{"formula": "tetragonal Zr4MoIr3", "sg": "I4/mmm, no. 139", "xc": "PET-OMat-S (machine-learned potential)", "elastic stiffness coefficient c44 [GPa]": 57.24, "Poisson's ratio ν_H in the Hill approximation": 0.358, "isotropic aggregate V_P [km/s]": 4.659, "shear sound speed (polycrystalline) [km/s]": 2.193, "Θ_D (elastic) [K]": 280.3}
{"formula": "Zr3NbAl2C2", "sg": "P3m1", "xc": "PET-OMat-S (machine-learned potential)", "elastic stiffness coefficient c44 [GPa]": 91.33, "Poisson's ratio ν_H in the Hill approximation": 0.218, "isotropic aggregate V_P [km/s]": 6.705, "shear sound speed (polycrystalline) [km/s]": 4.026, "Θ_D (elastic) [K]": 518.9}